Relaxed structures from a DFT study of Bi on Al's site in Al7BN8 (Cm)

They can include metastable forms and reference structures, such as a clean host or a free molecule. Learned potentials proposed many of the starting structures, and made any amorphous part.

A periodic cell (Al41B6BiN48, charge -2), relaxed in r2SCAN with forces of up to 0.35 eV/Å left:
96
Lattice="9.7657 0 0.0055 4.8829 -9.1373 0.0027 -0.0177 0 -10.5579" pbc="T T T"
Al 4.959 -6.094 -10.534
N 12.856 -6.11 -10.524
N 7.976 -3.032 -10.528
Al 9.844 -3.049 -10.528
N 2.891 -0.002 -10.49
Al 9.73 0 -10.497
N 7.894 -0.004 -10.188
N 5.448 -7.599 -9.604
Al 7.308 -7.614 -9.635
Al 2.461 -4.611 -9.641
N 5.468 -4.573 -9.631
N 10.352 -4.57 -9.627
Al 7.344 -4.531 -9.64
Al 2.426 -1.527 -9.638
N 10.33 -1.54 -9.604
Al 12.287 -7.538 -9.493
N 10.406 -7.39 -9.48
N 5.523 -1.751 -9.485
Al 7.404 -1.606 -9.496
Al 4.933 -4.587 -7.856
Al 9.816 -4.554 -7.853
N 7.885 -7.726 -7.801
Al 4.927 -7.593 -7.832
Al 9.793 -7.599 -7.776
N 3.019 -4.689 -7.796
N 7.903 -4.455 -7.795
Al 4.912 -1.543 -7.78
Al 9.81 -1.549 -7.83
N 3.005 -1.419 -7.805
N 12.79 -7.427 -7.68
N 7.907 -1.716 -7.684
N 5.526 -6.084 -6.975
Al 7.36 -6.09 -6.965
N 10.572 -6.049 -6.984
Al 2.477 -3.053 -6.967
N 5.69 -3.091 -6.987
N 10.409 -3.057 -6.973
N 0.781 -0.002 -7.033
B 2.427 -0.004 -7.021
N 5.519 -0.002 -6.991
Al 7.362 -0.003 -6.976
B 12.219 -6.077 -6.946
B 7.338 -3.068 -6.95
N 2.949 -0.004 -5.513
N 12.749 -6.058 -5.379
N 7.867 -3.084 -5.383
Al 4.881 -6.1 -5.252
Al 9.859 -6.039 -5.263
Al 4.976 -3.103 -5.266
Al 0.13 -0.002 -5.258
N 8.011 -0.003 -5.258
N 7.994 -6.083 -5.242
N 3.112 -3.06 -5.245
Al 9.765 -3.042 -5.25
Al 4.83 -0.002 -5.245
N 10.36 -7.578 -4.46
N 5.479 -1.564 -4.462
N 5.539 -7.599 -4.384
Al 12.229 -7.622 -4.416
Al 2.536 -1.515 -4.352
Al 7.348 -1.522 -4.417
N 10.422 -1.542 -4.383
Al 7.419 -7.628 -4.349
N 5.479 -4.607 -4.324
Al 7.359 -4.605 -4.33
Al 2.477 -4.538 -4.33
N 10.363 -4.535 -4.319
Al 9.699 -7.745 -2.704
Al 4.817 -1.397 -2.707
N 12.967 -7.71 -2.641
Al 5.09 -7.602 -2.585
Al 4.919 -4.504 -2.554
Al 9.975 -1.541 -2.583
N 8.088 -1.437 -2.64
N 7.798 -7.283 -2.466
N 7.89 -4.619 -2.495
Al 9.802 -4.638 -2.55
N 3.01 -4.523 -2.494
N 2.915 -1.861 -2.472
N 6.111 -0.004 -2.376
B 7.492 -0.003 -2.406
Al 2.602 -0.004 -1.8
N 10.39 -6.212 -1.735
Al 12.252 -6.191 -1.709
N 5.667 -6.016 -1.709
B 7.295 -6.008 -1.71
B 2.412 -3.134 -1.711
N 10.552 -3.125 -1.703
Al 7.367 -2.951 -1.712
N 5.506 -2.929 -1.737
N 0.682 -0.002 -1.694
Bi 5.162 -0.001 -0.194
N 7.856 -6.059 -0.09
N 2.974 -3.083 -0.092
Al 9.745 -6.05 -0.001
Al 4.863 -3.092 -0.004

A periodic cell (Al41B6BiN48, charge -4), relaxed in r2SCAN with forces of up to 0.28 eV/Å left:
96
Lattice="9.7657 0 0.0055 4.8829 -9.1373 0.0027 -0.0177 0 -10.5579" pbc="T T T"
Al 4.958 -6.086 -10.53
Al 9.768 -6.053 -10.53
N 12.869 -6.134 -10.493
Al 4.885 -3.084 -10.532
Al 9.841 -3.051 -10.527
N 7.986 -3.004 -10.497
N 2.768 -0.001 -10.542
N 5.416 -7.605 -9.629
Al 7.28 -7.608 -9.639
Al 2.48 -4.637 -9.6
N 5.484 -4.579 -9.612
N 10.368 -4.558 -9.61
Al 7.363 -4.501 -9.596
Al 2.397 -1.531 -9.641
N 10.296 -1.531 -9.625
Al 12.38 -7.728 -9.509
N 10.482 -7.394 -9.484
N 5.599 -1.743 -9.488
Al 7.497 -1.408 -9.513
Al 4.854 -7.643 -7.852
N 7.929 -7.728 -7.844
Al 9.862 -7.583 -7.779
N 3.029 -4.622 -7.764
Al 4.936 -4.612 -7.834
N 7.915 -4.517 -7.761
Al 9.82 -4.526 -7.833
Al 4.981 -1.554 -7.782
Al 9.735 -1.495 -7.848
N 3.049 -1.412 -7.847
N 12.765 -7.265 -7.641
N 7.879 -1.874 -7.645
Al 7.445 0 -7.171
B 2.47 0 -7.071
N 5.535 -6.127 -6.982
N 10.567 -6.005 -6.962
N 5.685 -3.132 -6.964
N 10.417 -3.009 -6.98
N 0.827 0 -7.042
N 5.563 0.001 -6.997
Al 7.374 -6.148 -6.947
B 12.235 -6.003 -6.926
B 7.351 -3.136 -6.928
Al 2.49 -2.99 -6.95
N 2.988 -0.001 -5.61
Al 4.904 -6.11 -5.252
N 12.772 -6.016 -5.341
N 7.889 -3.122 -5.344
Al 0.16 0 -5.273
Al 4.863 0 -5.262
N 8.039 -0.001 -5.329
N 8.005 -6.131 -5.205
Al 9.872 -6.035 -5.248
Al 4.989 -3.103 -5.25
N 3.122 -3.006 -5.209
Al 9.787 -3.027 -5.25
N 10.405 -7.574 -4.462
N 5.522 -1.562 -4.464
N 5.567 -7.603 -4.372
Al 12.278 -7.635 -4.423
Al 7.396 -1.505 -4.425
N 10.449 -1.534 -4.371
Al 7.475 -7.733 -4.292
N 5.5 -4.615 -4.309
Al 7.384 -4.634 -4.303
Al 2.502 -4.504 -4.306
N 10.383 -4.523 -4.307
Al 2.591 -1.405 -4.296
Al 9.775 -7.675 -2.707
Al 4.893 -1.463 -2.709
N 12.92 -7.674 -2.631
Al 5.033 -7.599 -2.601
N 8.039 -1.467 -2.633
Al 9.918 -1.539 -2.599
N 7.921 -4.637 -2.462
Al 9.831 -4.608 -2.536
N 3.04 -4.502 -2.465
Al 4.95 -4.529 -2.538
N 7.883 -7.286 -2.396
N 3 -1.853 -2.401
N 5.992 0 -2.261
Al 2.539 -0.001 -1.878
B 7.464 -0.001 -1.944
N 0.664 0 -1.753
N 10.422 -6.164 -1.716
Al 12.279 -6.173 -1.684
N 5.703 -6.041 -1.699
B 7.355 -6.014 -1.66
B 2.471 -3.124 -1.663
N 10.587 -3.095 -1.695
N 5.538 -2.974 -1.716
Al 7.395 -2.965 -1.686
N 7.845 0 -0.385
Bi 9.941 -9.136 -0.122
N 7.883 -6.046 -0.055
N 3 -3.091 -0.058
Al 9.746 0.001 -0.007

A periodic cell (Al41B6BiN48, charge -3, atomic moments summing to 0.5 μB), relaxed in r2SCAN with forces of up to 0.22 eV/Å left:
96
Lattice="9.7657 0 0.0055 4.8829 -9.1373 0.0027 -0.0177 0 -10.5579" pbc="T T T"
Al 4.96 -6.1 -10.534
N 12.858 -6.114 -10.521
N 7.976 -3.03 -10.525
Al 9.843 -3.041 -10.53
Al -0.008 -0.002 -10.489
N 2.892 -0.002 -10.483
N 7.942 -0.003 -10.137
N 5.464 -7.591 -9.604
Al 7.321 -7.611 -9.643
Al 2.458 -4.613 -9.638
N 5.469 -4.586 -9.629
N 10.351 -4.554 -9.627
Al 7.342 -4.531 -9.634
Al 2.439 -1.532 -9.646
N 10.347 -1.549 -9.601
Al 12.272 -7.541 -9.489
N 10.402 -7.345 -9.472
N 5.519 -1.791 -9.48
Al 7.391 -1.602 -9.494
Al 4.933 -4.585 -7.856
Al 9.817 -4.556 -7.853
N 7.886 -7.72 -7.814
Al 4.921 -7.591 -7.841
Al 9.793 -7.592 -7.786
N 3.017 -4.686 -7.791
N 7.902 -4.458 -7.787
Al 4.91 -1.547 -7.791
Al 9.804 -1.55 -7.838
N 3.005 -1.423 -7.818
N 12.784 -7.419 -7.673
N 7.901 -1.725 -7.678
N 5.52 -6.085 -6.974
Al 7.355 -6.1 -6.963
N 10.566 -6.043 -6.97
N 5.683 -3.095 -6.975
N 10.403 -3.055 -6.971
Al 2.473 -3.043 -6.967
N 0.77 -0.001 -7.049
B 2.431 -0.003 -7.044
N 5.518 -0.002 -7.001
Al 7.36 -0.003 -6.977
B 12.214 -6.077 -6.938
B 7.333 -3.067 -6.942
N 2.941 -0.004 -5.575
N 12.743 -6.057 -5.371
N 7.861 -3.087 -5.375
Al 9.847 -6.043 -5.254
Al 4.964 -3.098 -5.258
Al 0.129 -0.002 -5.266
Al 4.814 -0.003 -5.251
N 8.005 -0.003 -5.258
Al 4.878 -6.105 -5.25
N 7.984 -6.097 -5.239
N 3.102 -3.046 -5.244
Al 9.762 -3.036 -5.247
N 10.355 -7.58 -4.461
N 5.473 -1.562 -4.462
N 5.534 -7.603 -4.391
Al 12.223 -7.626 -4.404
Al 7.341 -1.518 -4.405
N 10.415 -1.537 -4.389
Al 7.423 -7.675 -4.328
N 5.473 -4.608 -4.324
Al 7.354 -4.617 -4.327
Al 2.472 -4.525 -4.328
N 10.357 -4.532 -4.32
Al 2.538 -1.47 -4.333
Al 9.684 -7.761 -2.696
Al 4.799 -1.382 -2.696
N 12.984 -7.714 -2.635
Al 5.114 -7.605 -2.584
Al 4.918 -4.5 -2.552
Al 9.999 -1.539 -2.581
N 8.103 -1.431 -2.636
N 7.786 -7.25 -2.473
N 7.891 -4.606 -2.495
Al 9.8 -4.642 -2.549
N 3.011 -4.539 -2.495
N 2.897 -1.897 -2.483
N 6.133 -0.004 -2.414
B 7.503 -0.003 -2.414
Al 2.636 -0.005 -1.824
N 10.393 -6.211 -1.73
Al 12.254 -6.202 -1.708
N 5.667 -6.008 -1.707
B 7.301 -6.003 -1.718
B 2.416 -3.142 -1.724
N 10.551 -3.133 -1.701
N 5.51 -2.932 -1.731
Al 7.37 -2.942 -1.711
N 0.689 -0.002 -1.686
Bi 5.18 -0.004 -0.216
N 7.858 -6.047 -0.09
N 2.976 -3.096 -0.093
Al 9.744 -6.041 0.004
Al 4.86 -3.1 0

A periodic cell (Al41B6BiN48, charge -1, atomic moments summing to 0.5 μB), relaxed in r2SCAN with forces of up to 0.29 eV/Å left:
96
Lattice="9.7657 0 0.0055 4.8829 -9.1373 0.0027 -0.0177 0 -10.5579" pbc="T T T"
Al 4.97 -6.104 -10.534
N 12.867 -6.105 -10.53
N 7.987 -3.038 -10.533
Al 9.855 -3.037 -10.53
N 2.892 -0.002 -10.465
Al 9.713 -0.002 -10.482
N 7.876 -0.002 -10.193
Al 2.466 -4.604 -9.651
N 5.448 -7.605 -9.596
Al 7.307 -7.619 -9.609
N 5.474 -4.577 -9.641
N 10.357 -4.564 -9.638
Al 7.349 -4.539 -9.649
Al 2.426 -1.524 -9.612
N 10.332 -1.534 -9.593
Al 12.291 -7.53 -9.493
N 10.408 -7.383 -9.477
N 5.526 -1.757 -9.482
Al 7.408 -1.613 -9.497
Al 4.937 -4.589 -7.864
Al 9.821 -4.551 -7.861
N 7.889 -7.733 -7.775
Al 4.929 -7.592 -7.824
Al 9.798 -7.592 -7.774
N 3.023 -4.685 -7.807
N 7.908 -4.459 -7.805
Al 4.917 -1.549 -7.779
Al 9.812 -1.548 -7.821
N 3.009 -1.41 -7.778
N 12.792 -7.425 -7.68
N 7.909 -1.719 -7.685
N 5.527 -6.081 -6.975
Al 7.359 -6.082 -6.969
B 12.217 -6.076 -6.954
N 10.575 -6.045 -6.986
Al 2.477 -3.06 -6.972
N 5.693 -3.095 -6.989
B 7.336 -3.068 -6.957
N 10.41 -3.058 -6.972
N 0.793 -0.001 -7.017
B 2.429 -0.002 -6.994
N 5.525 -0.002 -7.002
Al 7.368 -0.004 -6.989
N 12.746 -6.056 -5.382
N 7.864 -3.088 -5.386
N 2.962 -0.003 -5.434
Al 4.876 -6.096 -5.258
Al 9.86 -6.034 -5.269
N 3.112 -3.07 -5.251
Al 4.977 -3.108 -5.272
Al 9.759 -3.045 -5.255
Al 0.117 -0.001 -5.257
Al 4.855 -0.002 -5.271
N 8.002 -0.003 -5.263
N 7.994 -6.072 -5.248
N 10.353 -7.58 -4.461
N 5.471 -1.561 -4.464
N 5.521 -7.598 -4.377
Al 7.389 -7.589 -4.376
Al 12.229 -7.617 -4.433
Al 2.505 -1.553 -4.38
Al 7.347 -1.527 -4.435
N 10.403 -1.542 -4.375
N 5.481 -4.608 -4.326
Al 7.359 -4.602 -4.333
Al 2.477 -4.54 -4.336
N 10.364 -4.533 -4.322
Al 9.757 -7.674 -2.697
Al 4.873 -1.47 -2.7
N 12.927 -7.713 -2.641
Al 5.046 -7.612 -2.587
Al 9.816 -4.616 -2.554
Al 4.934 -4.527 -2.558
Al 9.93 -1.529 -2.584
N 8.046 -1.434 -2.642
N 7.839 -7.383 -2.503
N 7.902 -4.654 -2.496
N 3.02 -4.49 -2.498
N 2.955 -1.762 -2.508
N 6.049 -0.004 -2.376
B 7.44 -0.004 -2.403
N 10.402 -6.182 -1.731
Al 12.26 -6.165 -1.706
N 5.685 -6.05 -1.718
B 7.311 -6.049 -1.711
B 2.427 -3.095 -1.714
N 10.569 -3.091 -1.715
N 5.519 -2.961 -1.733
Al 7.375 -2.978 -1.708
N 0.652 -0.002 -1.685
Al 2.537 -0.004 -1.724
Bi 5.163 -0.007 -0.169
N 7.861 -6.082 -0.105
N 2.977 -3.061 -0.109
Al 9.751 -6.047 0.003
Al 4.867 -3.093 0

A periodic cell (Al41B6BiN48, charge +1, atomic moments summing to 0.7 μB), relaxed in r2SCAN with forces of up to 0.61 eV/Å left:
96
Lattice="9.7657 0 0.0055 4.8829 -9.1373 0.0027 -0.0177 0 -10.5579" pbc="T T T"
Al 4.85 -3.126 -10.55
Al 4.997 -6.114 -10.526
N 12.893 -6.091 -10.526
Al 9.733 -6.011 -10.546
N 8.012 -3.046 -10.529
Al 9.882 -3.022 -10.523
N 2.976 0 -10.494
Al 9.677 0 -10.464
N 7.828 0 -10.219
N 5.462 -7.627 -9.59
Al 7.322 -7.621 -9.598
Al 2.482 -4.593 -9.638
N 5.493 -4.587 -9.63
Al 7.366 -4.545 -9.636
N 10.375 -4.549 -9.627
Al 2.443 -1.518 -9.601
N 10.348 -1.508 -9.588
Al 12.332 -7.508 -9.479
N 10.434 -7.354 -9.478
N 5.549 -1.783 -9.483
Al 7.445 -1.63 -9.484
Al 4.955 -4.594 -7.851
N 7.908 -7.737 -7.773
Al 4.956 -7.592 -7.806
Al 9.81 -7.58 -7.76
N 3.041 -4.683 -7.799
N 7.925 -4.455 -7.797
Al 9.838 -4.542 -7.847
Al 4.929 -1.556 -7.764
Al 9.84 -1.544 -7.803
N 3.027 -1.402 -7.774
N 12.817 -7.423 -7.675
N 7.934 -1.716 -7.68
N 5.7 -9.136 -6.992
N 5.549 -6.082 -6.962
Al 7.378 -6.078 -6.961
N 10.592 -6.047 -6.981
Al 2.495 -3.06 -6.964
N 5.709 -3.088 -6.984
B 7.352 -3.07 -6.953
N 10.431 -3.053 -6.959
B 2.443 -0.001 -6.981
N 5.54 0.001 -7.019
Al 7.384 -0.001 -6.997
B 12.235 -6.069 -6.95
N 12.756 -6.045 -5.372
N 7.873 -3.094 -5.375
N 2.978 -0.002 -5.398
Al 4.884 -6.087 -5.255
Al 9.874 -6.04 -5.263
Al 4.992 -3.097 -5.265
Al 9.766 -3.051 -5.252
Al 4.874 0 -5.299
N 8.002 0 -5.265
N 8.007 -6.087 -5.234
N 3.125 -3.051 -5.236
Al 0.113 0.001 -5.25
Al 12.245 -7.608 -4.458
Al 7.362 -1.531 -4.461
Al 7.364 -7.59 -4.377
N 10.369 -7.602 -4.437
Al 2.48 -1.549 -4.38
N 5.487 -1.534 -4.438
N 5.494 -7.596 -4.349
N 5.492 -4.602 -4.319
Al 7.369 -4.612 -4.333
Al 2.486 -4.526 -4.336
N 10.375 -4.536 -4.316
N 10.376 -1.54 -4.347
Al 9.789 -7.538 -2.696
Al 4.906 -1.602 -2.696
N 12.81 -7.756 -2.605
Al 4.968 -7.632 -2.578
Al 4.948 -4.566 -2.556
Al 9.831 -4.572 -2.553
Al 9.853 -1.505 -2.575
N 7.929 -1.384 -2.608
N 7.902 -7.504 -2.517
N 7.912 -4.689 -2.488
N 3.03 -4.452 -2.492
N 3.019 -1.636 -2.521
B 7.301 -0.003 -2.313
N 5.813 0 -2.205
N 5.701 -6.096 -1.723
B 7.328 -6.082 -1.696
N 10.414 -6.121 -1.707
Al 12.259 -6.12 -1.685
B 2.445 -3.058 -1.699
N 5.532 -3.019 -1.711
Al 7.375 -3.019 -1.687
N 10.583 -3.04 -1.72
N 0.595 0.001 -1.662
Al 2.44 -0.002 -1.692
N 7.866 -6.101 -0.112
N 2.983 -3.04 -0.116
Bi 5.232 -0.012 -0.033

A periodic cell (Al41B6BiN48, charge -2), relaxed in r2SCAN with forces of up to 0.27 eV/Å left:
96
Lattice="9.7657 0 0.0055 4.8829 -9.1373 0.0027 -0.0177 0 -10.5579" pbc="T T T"
N 7.995 -9.124 -10.516
N 8.004 -3.019 -10.523
Al 9.877 -3.019 -10.506
N 5.568 -7.578 -9.87
Al 12.197 -7.557 -9.779
Al 7.441 -7.526 -9.759
N 10.342 -7.579 -9.727
Al 2.487 -4.592 -9.713
N 10.365 -4.588 -9.657
Al 7.383 -4.526 -9.654
N 5.501 -4.533 -9.644
Al 2.488 -1.456 -9.577
N 5.483 -1.534 -9.622
Al 7.365 -1.536 -9.626
N 10.365 -1.459 -9.576
N 7.971 -7.302 -8.046
Al 9.796 -7.551 -7.931
N 12.535 -7.432 -7.933
N 3.043 -4.699 -7.897
Al 9.801 -4.597 -7.888
Al 4.942 -4.499 -7.871
Bi 5.015 -7.705 -7.77
N 7.912 -4.307 -7.808
Al 9.812 -1.657 -7.804
N 7.91 -1.589 -7.779
Al 4.976 -1.492 -7.84
N 3.092 -1.518 -7.718
B 12.16 -6.095 -7.105
N 10.361 -9.082 -7.01
Al 12.202 -9.068 -6.978
N 10.539 -6.07 -7.046
Al 7.435 -5.943 -6.988
N 10.428 -3.166 -6.982
N 5.719 -2.986 -7.006
B 7.353 -3.003 -6.995
N 5.596 -5.854 -6.858
Al 2.497 -3.187 -6.943
N 1.027 -0.538 -6.691
B 2.433 -0.612 -6.632
N 12.716 -6.116 -5.644
N 7.9 -3.031 -5.403
N 12.905 -9.102 -5.253
N 8.054 -6.097 -5.257
Al 9.94 -6.102 -5.266
Al 9.801 -3.1 -5.251
Al 5.023 -3.042 -5.251
N 3.065 -0.131 -5.301
Al 4.941 -0.002 -5.255
N 3.143 -3.13 -5.214
Al 4.801 -6.054 -5.149
Al 0.12 -0.101 -5.135
N 5.542 -7.637 -4.406
Al 7.413 -7.611 -4.388
N 10.422 -7.642 -4.36
Al 7.409 -4.595 -4.365
Al 7.402 -1.485 -4.357
Al 12.343 -7.508 -4.3
Al 2.583 -4.715 -4.276
N 10.432 -4.578 -4.343
N 5.552 -4.542 -4.349
Al 2.499 -1.669 -4.259
N 5.529 -1.506 -4.348
N 10.379 -1.641 -4.248
Al 4.89 -7.557 -2.631
Al 9.889 -7.61 -2.587
Al 4.872 -4.588 -2.62
Al 9.9 -4.56 -2.576
Al 4.967 -1.554 -2.569
N 7.962 -7.485 -2.542
N 7.971 -4.672 -2.545
N 3.057 -1.6 -2.465
N 7.918 -1.455 -2.508
Al 9.817 -1.522 -2.517
N 12.77 -7.946 -2.434
N 2.997 -4.222 -2.402
Al 12.365 -6.082 -1.916
N 5.541 -9.107 -1.756
N 5.76 -6.06 -1.788
N 10.489 -6.088 -1.759
B 7.382 -6.041 -1.765
Al 7.382 -9.097 -1.705
N 5.539 -3.076 -1.711
Al 7.379 -3.078 -1.703
B 2.468 -2.973 -1.659
N 10.578 -3.009 -1.671
B 7.343 -0.065 -1.712
N 5.695 -0.038 -1.729
N 7.91 -6.01 -0.234
Al 9.796 -6.065 -0.07
N 12.915 -6.068 -0.08
Al 5.013 -6.025 -0.076
N 2.989 -2.981 -0.051
N 7.881 -0.029 -0.094
Al 4.889 -9.129 -0.048
Al 4.884 -3.028 0.001
Al 4.999 -0.007 0.003

A periodic cell (Al41B6BiN48, charge -4), relaxed in r2SCAN with forces of up to 0.15 eV/Å left:
96
Lattice="9.7657 0 0.0055 4.8829 -9.1373 0.0027 -0.0177 0 -10.5579" pbc="T T T"
N 8.004 -9.133 -10.51
Al 4.869 -3.04 -10.542
N 8.001 -3.038 -10.534
Al 9.88 -3.045 -10.509
Al 9.726 -0.014 -10.53
N 5.61 -7.601 -9.895
N 10.365 -7.592 -9.751
Al 12.223 -7.579 -9.755
Al 7.459 -7.532 -9.726
Al 2.499 -4.604 -9.704
N 10.377 -4.607 -9.66
N 5.503 -4.537 -9.634
Al 7.385 -4.542 -9.641
Al 2.498 -1.471 -9.573
N 5.487 -1.538 -9.636
Al 7.375 -1.549 -9.62
N 10.404 -1.523 -9.615
N 8.045 -7.287 -8.04
Al 9.868 -7.518 -7.931
N 12.452 -7.309 -7.907
N 3.032 -4.646 -7.892
Al 9.783 -4.553 -7.886
Bi 4.893 -7.873 -7.828
Al 4.948 -4.516 -7.832
N 7.908 -4.332 -7.819
N 7.832 -1.726 -7.765
Al 4.999 -1.47 -7.845
Al 9.742 -1.526 -7.845
N 3.12 -1.485 -7.718
Al 12.283 -9.087 -7.078
B 12.145 -6.04 -7.084
N 10.41 -9.067 -7.021
Al 7.399 -5.961 -6.977
N 10.521 -6.007 -7.017
Al 2.468 -3.135 -6.954
N 10.395 -3.094 -7.011
N 5.687 -2.96 -7.01
B 7.313 -3.028 -7.04
N 5.661 -5.686 -6.737
N 1.071 -0.543 -6.671
B 2.459 -0.587 -6.632
N 12.712 -6.083 -5.613
N 7.882 -3.053 -5.388
N 12.913 -9.106 -5.293
Al 9.931 -6.089 -5.255
Al 5.019 -3.069 -5.262
Al 9.785 -3.08 -5.274
N 3.097 -0.123 -5.296
Al 4.975 -0.003 -5.275
N 8.065 -6.116 -5.233
Al 4.835 -6.046 -5.191
N 3.13 -3.116 -5.218
Al 0.133 -0.07 -5.151
N 5.543 -7.627 -4.364
Al 7.413 -7.618 -4.38
N 10.434 -7.64 -4.367
Al 7.373 -4.613 -4.383
N 5.532 -1.517 -4.357
Al 7.407 -1.488 -4.386
Al 12.355 -7.513 -4.324
Al 2.576 -4.698 -4.278
N 10.425 -4.557 -4.347
N 5.517 -4.532 -4.276
Al 2.494 -1.656 -4.268
N 10.374 -1.624 -4.252
Al 4.886 -7.572 -2.599
Al 9.894 -7.619 -2.596
N 7.97 -4.688 -2.552
Al 4.861 -4.595 -2.574
Al 9.896 -4.565 -2.585
Al 4.963 -1.566 -2.581
N 12.76 -7.966 -2.45
N 7.969 -7.499 -2.536
N 3.051 -1.598 -2.467
N 7.912 -1.478 -2.531
Al 9.812 -1.522 -2.516
N 2.988 -4.22 -2.397
Al 12.37 -6.097 -1.925
N 5.767 -6.065 -1.764
N 10.489 -6.093 -1.766
B 7.383 -6.042 -1.754
N 5.525 -9.126 -1.721
Al 7.365 -9.098 -1.687
N 5.54 -3.07 -1.694
Al 7.379 -3.092 -1.712
B 2.468 -2.983 -1.664
N 10.572 -3.022 -1.678
B 7.342 -0.075 -1.726
N 5.68 -0.05 -1.747
N 7.922 -6.017 -0.235
N 7.844 -0.057 -0.152
Al 9.804 -6.078 -0.067
N 12.924 -6.085 -0.083
N 2.998 -2.993 -0.057
Al 5.027 -6.045 -0.045
Al 5.004 -0.015 -0.006

A periodic cell (Al41B6BiN48, charge -3, atomic moments summing to 0.6 μB), relaxed in r2SCAN with forces of up to 0.27 eV/Å left:
96
Lattice="9.7657 0 0.0055 4.8829 -9.1373 0.0027 -0.0177 0 -10.5579" pbc="T T T"
Al 4.869 -3.032 -10.552
N 8.004 -9.128 -10.514
N 8.005 -3.034 -10.529
Al 9.88 -3.039 -10.51
N 5.589 -7.589 -9.893
Al 12.213 -7.558 -9.771
N 10.358 -7.584 -9.737
Al 7.45 -7.531 -9.744
Al 2.489 -4.595 -9.706
N 10.367 -4.602 -9.655
N 5.498 -4.533 -9.639
Al 7.381 -4.538 -9.647
Al 7.367 -1.552 -9.624
Al 2.495 -1.464 -9.576
N 5.484 -1.537 -9.627
N 10.388 -1.502 -9.6
N 8.012 -7.291 -8.048
Al 9.831 -7.535 -7.931
N 12.502 -7.367 -7.922
N 3.03 -4.67 -7.892
Al 9.786 -4.576 -7.884
Al 4.934 -4.507 -7.854
Bi 4.97 -7.815 -7.811
N 7.903 -4.324 -7.81
N 7.858 -1.669 -7.772
Al 9.771 -1.575 -7.825
Al 4.993 -1.484 -7.839
N 3.11 -1.5 -7.72
B 12.152 -6.064 -7.097
N 10.397 -9.074 -7.017
Al 12.26 -9.074 -7.025
Al 7.409 -5.958 -6.986
N 10.532 -6.039 -7.033
Al 2.476 -3.154 -6.953
N 10.404 -3.124 -7.003
N 5.7 -2.983 -7.003
B 7.329 -3.02 -7.011
N 5.605 -5.791 -6.811
N 1.057 -0.549 -6.669
B 2.456 -0.599 -6.626
N 12.712 -6.096 -5.627
N 7.89 -3.042 -5.399
Al 9.846 -9.134 -5.263
N 12.912 -9.102 -5.263
Al 9.933 -6.095 -5.265
Al 9.792 -3.09 -5.265
Al 5.016 -3.045 -5.255
N 3.087 -0.121 -5.293
N 8.053 -6.101 -5.248
Al 4.814 -6.049 -5.167
N 3.132 -3.119 -5.219
Al 0.128 -0.088 -5.137
N 5.543 -7.632 -4.385
Al 7.415 -7.612 -4.383
N 10.429 -7.636 -4.362
Al 7.395 -4.598 -4.369
Al 7.406 -1.49 -4.367
Al 12.349 -7.504 -4.305
Al 2.578 -4.706 -4.281
N 10.426 -4.568 -4.345
N 5.537 -4.532 -4.324
Al 2.495 -1.658 -4.265
N 5.532 -1.505 -4.35
N 10.374 -1.635 -4.244
Al 4.888 -7.563 -2.615
Al 9.891 -7.615 -2.591
Al 4.867 -4.592 -2.607
Al 9.896 -4.562 -2.58
Al 4.963 -1.555 -2.574
N 7.964 -7.491 -2.536
N 7.969 -4.68 -2.547
N 3.052 -1.599 -2.468
N 7.913 -1.463 -2.513
Al 9.812 -1.523 -2.513
N 12.768 -7.958 -2.436
N 2.993 -4.22 -2.405
Al 12.37 -6.089 -1.924
N 5.764 -6.06 -1.778
N 10.49 -6.09 -1.765
B 7.383 -6.044 -1.758
N 5.533 -9.116 -1.739
Al 7.374 -9.099 -1.695
N 5.538 -3.074 -1.708
Al 7.378 -3.085 -1.707
B 2.468 -2.974 -1.66
N 10.577 -3.016 -1.677
B 7.342 -0.073 -1.709
N 5.691 -0.043 -1.736
N 7.917 -6.017 -0.234
Al 9.802 -6.073 -0.07
N 12.922 -6.068 -0.085
Al 5.022 -6.032 -0.063
N 2.995 -2.989 -0.056
N 7.869 -0.042 -0.109
Al 5.006 -0.01 0.001
Al 9.765 -0.009 -0.006
